Computed values

With optB88-vdW//PBE0-D3(BJ), we obtain for the gas-phase reaction AlHCl2 → AlHCl + Cl (remark: not checked against measurements) a molar enthalpy of reaction at 298 K of 471.4 kJ/mol.
With PBE0-D3(BJ)//ωB97X-D3(BJ), we obtain for the gas-phase reaction SiCl(CH3)3 + SiH(OSiH3)3 → Si(CH3)3(Si(OSiH3)3) + HCl (second reactant: a molecular model of a hydride; surface modeled: silica) (remark: not checked against measurements) an enthalpy change from reactants to products at 298 K of 113.4 kJ/mol.
With r2SCAN-D4//PBE0-D3(BJ), we obtain for the gas-phase reaction CH3NHCH2CH2N(CH3)CH3 → CH3N(CH3)CH2CH2NCH2 + H2 (remark: not checked against measurements) a molar enthalpy of reaction at 298 K of 101.5 kJ/mol.
With PBE0-D3(BJ)//ωB97X-D3(BJ), we obtain for the gas-phase reaction Ru(C2H5)Cp(CO)2 + cyclo[NHSiH2NHSiH2] → Ru(cyclo[NSiH2NHSiH2])Cp(CO)2 + C2H6 (second reactant: a molecular model of a silazane ring of two Si; surface modeled: silicon nitride) (remark: not checked against measurements; a structure keeps a stray imaginary mode) an enthalpy change from reactants to products at 298 K of 0.4 kJ/mol.
With r2SCAN-D4//ωB97X-D3(BJ), we obtain for the homogeneous gas-phase protolytic reaction between CuI and CH3OH producing Cu(CH3O) and HI (remark: the same calculation in ωB97M-V missed its lab check on transition metals' reaction enthalpies) an enthalpy change from reactants to products at 298 K of 156.7 kJ/mol.
With CCSD(T)//PBE0-D3(BJ), we obtain for the gas-phase reaction BH2(NMe2) → BH3 + MeN=CH2 (remark: not checked against measurements) a reaction enthalpy change, ΔH_rxn (298 K) of 254.8 kJ/mol.
With CCSD(T)//PBE0-D3(BJ), we obtain for the gas-phase reaction BMe2(nBu) → BHMe2 + C4H8 (C4H8: 1-butene) (remark: not checked against measurements) a reaction enthalpy change, ΔH_rxn (298 K) of 125.3 kJ/mol.
Calculations on the gas-phase abstraction Si(CH3)3(N(CH3)2) + CH3 → Si(CH2)(CH3)2(N(CH3)2) + CH4 with ωB97M-V//ωB97X-D3(BJ) yield an enthalpy change from reactants to products at 298 K of -15.1 kJ/mol, a ΔG of reaction at 100 °C and 1 bar of -14.3 kJ/mol, a ΔG of reaction at 200 °C and 1 bar of -13.7 kJ/mol, a ΔG of reaction at 300 °C and 1 bar of -13.1 kJ/mol and a ΔG of reaction at 400 °C and 1 bar of -12.3 kJ/mol.
With r2SCAN-D4//ωB97X-D3(BJ), we obtain for the homogeneous gas reaction WF6 + H → WF5 + HF (abstraction by H) (remark: the same calculation in ωB97M-V missed its lab check on transition metals' reaction enthalpies; strong spin-orbit coupling is left out) an enthalpy change from reactants to products at 298 K of -19.5 kJ/mol.
Calculations on the gas-phase reaction Mo(CO)5 + C6H5OH → MoH(OC6H5)(CO)5 (second reactant: a molecular model of a phenolic hydroxyl; surface modeled: an oxidised carbon mask, or a resist) with ωB97M-V//ωB97X-D3(BJ) (remark: not checked against measurements; the product's new H bridges the metal and a ligand's carbon) yield an enthalpy change from reactants to products at 298 K of 18.9 kJ/mol, a ΔG of reaction at 100 °C and 1 bar of 82.0 kJ/mol, a ΔG of reaction at 200 °C and 1 bar of 100.0 kJ/mol, a ΔG of reaction at 300 °C and 1 bar of 117.9 kJ/mol and a ΔG of reaction at 400 °C and 1 bar of 135.8 kJ/mol.
With PBE0-D3(BJ), we obtain for the gas-phase reaction Al(C2H5)2(CH3) → Al(C2H5)2 + CH3 (remark: not checked against measurements) a molar enthalpy of reaction at 298 K of 330.4 kJ/mol and an entropy change of the reaction at 298 K and 1 bar of 143 J/(mol K).
With ωB97M-V//ωB97X-D3(BJ), we obtain for the gas-phase formation of BCl2I and SiH2ClI from BCl3 and SiH2I2 via ligand exchange (remark: not checked against measurements) an enthalpy change from reactants to products at 298 K of 14.8 kJ/mol, a ΔG of reaction at 100 °C and 1 bar of 8.4 kJ/mol, a ΔG of reaction at 200 °C and 1 bar of 6.6 kJ/mol, a ΔG of reaction at 300 °C and 1 bar of 4.7 kJ/mol and a ΔG of reaction at 400 °C and 1 bar of 2.8 kJ/mol.
Calculations on the gas-phase reaction Hf(MeCp)2Me(OMe) + H2O → Hf(MeCp)Me(OH)(OMe) + MeCpH with CCSD(T)//PBE0-D3(BJ) (remark: not checked against measurements) yield a reaction enthalpy change, ΔH_rxn (298 K) of 8.9 kJ/mol.
With ωB97M(2)//PBE0-D3(BJ), we obtain for the gas-phase reaction GaCl2(OMe) → GaHCl2 + HCHO (remark: not checked against measurements) a reaction enthalpy change, ΔH_rxn (298 K) of 127.1 kJ/mol.
With r2SCAN-D4//PBE0-D3(BJ), we obtain for the gas-phase reaction MoO2Cl2 + H2 → MoO2HCl + HCl (remark: not checked against measurements) a reaction enthalpy change, ΔH_rxn (298 K) of 135.4 kJ/mol.
With ωB97M-V//ωB97X-D3(BJ), we obtain for the gas-phase reaction HfCl4 + SiH3NHSiH3 → Hf(N(SiH3)2)Cl3 + HCl (second reactant: a molecular model of an imide bridge; surface modeled: silicon nitride) (remark: not checked against measurements) an enthalpy change from reactants to products at 298 K of 54.7 kJ/mol, a ΔG of reaction at 100 °C and 1 bar of 65.1 kJ/mol, a ΔG of reaction at 200 °C and 1 bar of 67.9 kJ/mol, a ΔG of reaction at 300 °C and 1 bar of 70.7 kJ/mol and a ΔG of reaction at 400 °C and 1 bar of 73.4 kJ/mol.
Calculations on the gas-phase reaction Ti(NiPr2)4 → TiH(NiPr2)3 + iPrN=CMe2 with r2SCAN-D4//PBE0-D3(BJ) (remark: not checked against measurements) yield a reaction enthalpy change, ΔH_rxn (298 K) of 111.0 kJ/mol.
With r2SCAN+rVV10//PBE0-D3(BJ), we obtain for the gas-phase reaction Al(CH3)Br2 → AlBr2 + CH3 (remark: not checked against measurements) a molar enthalpy of reaction at 298 K of 316.3 kJ/mol.
Calculations on the gas-phase reaction As(NMe2)3 + NH3 → As(NH2)(NMe2)2 + HNMe2 with CCSD(T)//PBE0-D3(BJ) (remark: not checked against measurements) yield a reaction enthalpy change, ΔH_rxn (298 K) of 12.2 kJ/mol.
Calculations on the gas-phase protolysis WOCl4 + (CH3)3CNH2 → WO((CH3)3CNH)Cl3 + HCl with PBE0-D3(BJ)//ωB97X-D3(BJ) (remark: the same calculation in ωB97M-V missed its lab check on transition metals' reaction enthalpies) yield an enthalpy change from reactants to products at 298 K of -17.3 kJ/mol.
Calculations on the gas-phase reaction Al(N(CH3)2)F2 → Al(CH3NCH2)F + HF with ωB97M-V//PBE0-D3(BJ) (remark: not checked against measurements) yield a molar enthalpy of reaction at 298 K of 355.5 kJ/mol.
With ωB97M-V//PBE0-D3(BJ), we obtain for the gas-phase reaction CH3NCO → CH3 + NCO (remark: not checked against measurements) a molar enthalpy of reaction at 298 K of 379.0 kJ/mol.
With ωB97M-V//PBE0-D3(BJ), we obtain for the gas-phase reaction Ge(hmds)2 + HF → GeF(hmds) + SiMe3(NHSiMe3) (hmds: bis(trimethylsilyl)amido) (remark: not checked against measurements) a reaction enthalpy change, ΔH_rxn (298 K) of -86.9 kJ/mol, a G(products) − G(reactants) at 298 K and 1 bar of -113 kJ/mol, a G(products) − G(reactants) at 500 K and 1 bar of -132 kJ/mol and a G(products) − G(reactants) at 700 K and 1 bar of -149 kJ/mol.
Calculations on the gas-phase reaction V(O)Et3 → V(O)HEt2 + C2H4 with r2SCAN-D4//PBE0-D3(BJ) (remark: not checked against measurements) yield a reaction enthalpy change, ΔH_rxn (298 K) of 127.9 kJ/mol.
With ωB97M(2)//PBE0-D3(BJ), we obtain for the gas-phase reaction MoCp(CO)2(NO) → MoCp(CO)2 + NO (remark: not checked against measurements; a ground state's spin is unsure) a molar enthalpy of reaction at 298 K of 360.0 kJ/mol.
With r2SCAN-D4//ωB97X-D3(BJ), we obtain for the vapor-phase conversion of SiH3N(CH3)2 and NH2 into SiH2N(CH3)2 and NH3 by an abstraction mechanism an enthalpy change from reactants to products at 298 K of -77.4 kJ/mol.
With ωB97M-V//PBE0-D3(BJ), we obtain for the gas-phase reaction MoO2F2 → MoOF2 + O (remark: not checked against measurements) a molar enthalpy of reaction at 298 K of 593.0 kJ/mol.
With ωB97M-V//ωB97X-D3(BJ), we obtain for the gas-phase formation of TiHBr3 and BH2Br from TiBr4 and BH3 via ligand exchange (remark: not checked against measurements) an enthalpy change from reactants to products at 298 K of 73.3 kJ/mol, a ΔG of reaction at 100 °C and 1 bar of 59.8 kJ/mol, a ΔG of reaction at 200 °C and 1 bar of 55.7 kJ/mol, a ΔG of reaction at 300 °C and 1 bar of 51.5 kJ/mol and a ΔG of reaction at 400 °C and 1 bar of 47.3 kJ/mol.
Calculations on the gas-phase addition of BH3 to RuOF4 to form RuH(BH2O)F4 with ωB97M-V//ωB97X-D3(BJ) (ωB97X-V for some structures) (remark: not checked against measurements; spin-contaminated; a species has a lower, rearranged form) yield an enthalpy change from reactants to products at 298 K of -165.3 kJ/mol, a ΔG of reaction at 100 °C and 1 bar of -137.8 kJ/mol, a ΔG of reaction at 200 °C and 1 bar of -129.6 kJ/mol, a ΔG of reaction at 300 °C and 1 bar of -121.4 kJ/mol and a ΔG of reaction at 400 °C and 1 bar of -113.4 kJ/mol.
Calculations on the gas-phase reaction Si(CH3)3(OCH3) + cyclo[NHSiH2NHSiH2] → Si(CH3)3(NHSiH2NHSiH2OCH3) (second reactant: a molecular model of a silazane ring of two Si; surface modeled: silicon nitride) with PW6B95-D3(BJ)//ωB97X-D3(BJ) (remark: not checked against measurements; a structure keeps a stray imaginary mode) yield an enthalpy change from reactants to products at 298 K of -99.1 kJ/mol.
With PBE0-D3(BJ), we obtain for the gas-phase reaction Bi(OEt)3 + H2O → Bi(OH)(OEt)2 + EtOH (remark: not checked against measurements) a reaction enthalpy change, ΔH_rxn (298 K) of 1.9 kJ/mol and a ΔrS(298 K, 1 bar) of 22 J/(mol K).
Calculations on the gas-phase reaction MoOI3 → MoI3 + O with ωB97M(2)//PBE0-D3(BJ) (remark: not checked against measurements) yield a molar enthalpy of reaction at 298 K of 629.8 kJ/mol.